* OsPS (space group P21/c): r²SCAN V/N 15.2 Å^3/atom
* half-Heusler SnIrTa: PBE V/N 20.2 Å^3/atom
* Fe3MnW2 (space group P63/mmc): r²SCAN theoretical E_gap 0.00 eV
* olivine-type ScLiSiO4: HSE06 theoretical E_gap 6.65 eV
* Hf4Lu2O11 (space group Cm): HSE06 net magnetic moment μ 0.00 μ_B/atom
* delafossite AgLuO2 (space group R-3m): DD-RSH-CAM with spin-orbit coupling theoretical E_gap 4.38 eV
* HgNaAs (space group P63mc): r²SCAN formation energy per atom -0.34 eV atom⁻¹
* RbAuBr3Cl (space group C2): r2SCAN+rVV10 formation energy per atom -0.94 eV atom⁻¹
* Na4OI2 (space group I4/mmm): r²SCAN net magnetic moment μ 0.00 μ_B/atom
* Al2Cs3F9 (space group R3m): HSE06 theoretical minimum direct band gap 9.28 eV
* BeBaSiO4 (space group Cm): PBE0 V/N 13.6 Å^3/atom
* Mg3Ba3Sb4 (space group I-43d): r2SCAN+rVV10 V/N 31.9 Å^3/atom
* OsMgLaSrO6 (space group R3): r²SCAN volumetric mass density 7.23 g/cm3, energy above the convex hull of competing phases -18 meV per atom, cohesive energy 5.96 eV atom⁻¹
* Cs2SbCl6 (space group P4/mmm): HSE06 theoretical E_gap 0.17 eV
* InNa5S4 (space group I-42d): r²SCAN formation energy per atom -1.07 eV atom⁻¹
* Ni9Re2La (space group R-3m): r²SCAN formation energy per atom 0.00 eV atom⁻¹
* RbBr5 (space group P4bm): r2SCAN+rVV10 formation energy per atom -0.69 eV atom⁻¹
* Ac2NCl3 (space group Ibam): r2SCAN+rVV10 V/N 26.4 Å^3/atom
* Na2AgTaS4 (space group I-42m): r2SCAN+rVV10 formation energy per atom -1.01 eV atom⁻¹
* Mn3NaO6H2 (space group C2/m): r²SCAN formation energy per atom -1.80 eV atom⁻¹
* AlPtRh4Mn2B2 (space group P4/mbm): r²SCAN net magnetic moment μ 0.00 μ_B/atom
* rutile HfO2 (space group P42/mnm): r2SCAN+rVV10 B_0 232 GPa [experiment: HfO2 (PbCl2 type, Pnma): bulk modulus 340 GPa]
* PBr3 (space group Pnma): PBE+D3 volumetric mass density 3.48 g/cm3 [experiment: density 3.47 g/cm³ (from unit cell)]
* TiVB2O6 (space group R-3): r²SCAN theoretical minimum direct band gap 0.16 eV